Calculated properties

compound & space group & case & method & remark & result & expt. \\
\hline
ScGaN2 & R-3m & - & DFT-LDA & - & calculated direct band gap 2.822 eV & - \\
ordered Sn$_{0.5}$Si$_{0.5}$O$_2$ (010) & No. 65 & slab thickness = 9.8 Å & DFT (PBE) & - & ionization energy 6.98 eV & - \\
Be3CdS3Se & R3m & (11-20) surface, 3.6 Å film & r2SCAN meta-GGA & - & ionization energy 6.71 eV & - \\
A15 niobium-germanium & No. 223 & neutral Ge-site vacancy, 32 atoms per supercell & DFT (PBE) & - & mean density of states in a window of roughly ±0.4 eV centred on E$_F$ 1.129 states/eV per atom & - \\
PbCdTe$_2$ & No. 160 & 2D sheet, 1 ML & HSE06@PBE & - & electron affinity (EA) 4.31 eV & - \\
ordered W$_{0.8}$Mo$_{0.2}$ (0001) & No. 166 & slab thickness = 4.5 Å & r2SCAN meta-GGA & - & work function Φ 3.95 eV & - \\
α-iron (111) & - & slab thickness = 6.5 Å & DFT (PBE) & - & specific surface energy 2.76 J m-2 & Fe (δ, Im-3m): mean surface energy = 2.22 J/m² (high temperature, near melting point) \\
quicklime & No. 139 & (001) biaxial strain, ε$_∥$ = +3% & DFT (PBE) & - & lattice constant a 3.524 Å; lattice parameter c 4.750 Å & - \\
ScCu$_2$ & No. 139 & Cu-site Ag, 1 out of 18 & DFT (PBE) & - & mean density of states in a window of roughly ±0.4 eV centred on E$_F$ 0.406 states/eV per atom & - \\
NaAgO & F-43m & (110) surface, 7.9 Å film & RPBE & - & specific surface energy 0.24 J m-2 & - \\
TaTiSe$_4$ & No. 187 & neutral Ti-on-Ta antisite, 24-atom supercell, referenced to the pure elements & PET-OMat-S (machine-learned potential) & doubtful: it includes the strain energy of another functional's geometry & formation energy -0.47 eV & - \\
MgZnO2 & I41/amd & (001) surface, 8.5 Å film & DFT-LDA & - & electron affinity (EA) 3.27 eV & - \\
CsKSnCl$_6$ & No. 216 & - & DFT-LDA & - & calculated direct band gap 2.343 eV & - \\
CoPtNi$_2$Si$_4$ & No. 11 & - & optB86b-vdW & - & mean density of states in a window of roughly ±0.4 eV centred on E$_F$ 0.289 states/eV per atom & - \\
ZrMoS$_4$ & No. 187 & - & LAK & doubtful & mean density of states in a window of roughly ±0.4 eV centred on E$_F$ 0.146 states/eV per atom & - \\
carbon & - & 2D sheet & HSE06 hybrid DFT & doubtful & work function Φ 4.29 eV & - \\